Simulation summary

Task: estimate the DFT-r2SCAN result for the Ag(Ge) alloy at 750 K.
Answer: grain-boundary segregation free energy ΔG_seg -0.226 eV, E_seg,min -0.431 eV and solute-induced volume change ΔV per solute atom 0.09 Å3

Task: estimate the DFT-r2SCAN result for the Ag(Sn) alloy at 800 K.
Answer: grain-boundary segregation free energy ΔG_seg -0.116 eV, E_seg,min -0.277 eV and solute-induced volume change ΔV per solute atom 5.85 Å3

Q: What does DFT-r2SCAN give for the Cu(Ca) alloy at 900 K?
A: The grain-boundary segregation free energy ΔG_seg is -1.30 eV, the E_seg,min is -1.51 eV and the solute-induced volume change ΔV per solute atom is 14.2 Å3.

Task: estimate the DFT-r2SCAN result for the Ni(Si) alloy at 600 K.
Answer: grain-boundary segregation free energy ΔG_seg -0.337 eV, E_seg,min -0.420 eV and solute-induced volume change ΔV per solute atom -0.400 Å3

Q: What does DFT-r2SCAN give for the Cu(O) alloy at 450 K?
A: The grain-boundary segregation free energy ΔG_seg is -0.882 eV, the E_seg,min is -1.21 eV and the solute-induced volume change ΔV per solute atom is 11.5 Å3.

Q: What does DFT-r2SCAN give for Sb in Cu at 600 K?
A: The grain-boundary segregation free energy ΔG_seg is -0.717 eV, the E_seg,min is -1.09 eV and the solute-induced volume change ΔV per solute atom is 11.6 Å3.

Task: estimate the DFT-r2SCAN result for the Ag(Sb) alloy at 450 K.
Answer: grain-boundary segregation free energy ΔG_seg -0.241 eV, E_seg,min -0.431 eV and solute-induced volume change ΔV per solute atom 8.05 Å3

Task: estimate the DFT-r2SCAN result for the Al(Li) alloy at 650 K.
Answer: grain-boundary segregation free energy ΔG_seg -0.202 eV, E_seg,min -0.215 eV and solute-induced volume change ΔV per solute atom 0.277 Å3

Task: estimate the DFT-r2SCAN result for H in Cu at 650 K.
Answer: grain-boundary segregation free energy ΔG_seg -0.210 eV, E_seg,min -0.298 eV and solute-induced volume change ΔV per solute atom 2.89 Å3

Task: estimate the DFT-r2SCAN result for the Cu(S) alloy at 450 K.
Answer: grain-boundary segregation free energy ΔG_seg -0.993 eV, E_seg,min -1.27 eV and solute-induced volume change ΔV per solute atom 3.91 Å3

Task: estimate the DFT-r2SCAN result for the Al(Pt) alloy at 850 K.
Answer: grain-boundary segregation free energy ΔG_seg -0.589 eV, E_seg,min -0.788 eV and solute-induced volume change ΔV per solute atom -4.76 Å3

Q: What does DFT-r2SCAN give for the Cu(Re) alloy at 650 K?
A: The grain-boundary segregation free energy ΔG_seg is -0.270 eV, the E_seg,min is -0.362 eV and the solute-induced volume change ΔV per solute atom is 4.50 Å3.

Q: What does DFT-r2SCAN give for the Ni(As) alloy at 600 K?
A: The grain-boundary segregation free energy ΔG_seg is -0.663 eV, the E_seg,min is -0.843 eV and the solute-induced volume change ΔV per solute atom is 2.80 Å3.

Task: estimate the DFT-r2SCAN result for Co in Cu at 650 K.
Answer: grain-boundary segregation free energy ΔG_seg -0.075 eV, E_seg,min -0.074 eV and solute-induced volume change ΔV per solute atom 0.419 Å3

Q: What does DFT-r2SCAN give for the Cu(Hf) alloy at 550 K?
A: The grain-boundary segregation free energy ΔG_seg is -0.870 eV, the E_seg,min is -1.05 eV and the solute-induced volume change ΔV per solute atom is 10.8 Å3.

Task: estimate the DFT-r2SCAN result for Pb in Cu at 600 K.
Answer: grain-boundary segregation free energy ΔG_seg -0.881 eV, E_seg,min -1.33 eV and solute-induced volume change ΔV per solute atom 14.3 Å3